We ran r2SCAN on Ca4NH5 (Immm) and found that its E_form is -0.73 eV/atom.

We ran r2SCAN on YMnGa2 intermetallic (Cmcm) and found that its E_form is -0.55 eV/atom.

We ran r2SCAN on Mg7Pd2Zn (P3m1) and found that its E_form is -0.27 eV/atom.

When MnRh14Zn intermetallic (Amm2) is calculated with r2SCAN, the E_form is -0.07 eV/atom.

We ran r2SCAN on ZrTa2W intermetallic (P4/mmm) and found that its E_form is 0.06 eV/atom.

When CaCd3Cl8 (calcium cadmium chloride) (R-3m) is calculated with r2SCAN+rVV10, the E_form is -1.76 eV/atom.

We ran r2SCAN on Fr2GaF5 (francium gallium fluoride) (P4/mmm) and found that its E_form is -3.00 eV/atom.

When Tl3Cu2O4 (thallium copper oxide) (C2/c) is calculated with r2SCAN, the E_form is -0.70 eV/atom.

We ran r2SCAN+rVV10 on TlTi2Te4 (C2/m) and found that its E_form is -0.72 eV/atom.

We ran r2SCAN on V5Ir4Pt intermetallic (P4/mmm) and found that its E_form is -0.57 eV/atom.

We ran r2SCAN on V2MoMn3 intermetallic (P4/mmm) and found that its E_form is -0.07 eV/atom.

When Sc4Zn intermetallic (I4/mmm) is calculated with r2SCAN, the E_form is -0.12 eV/atom.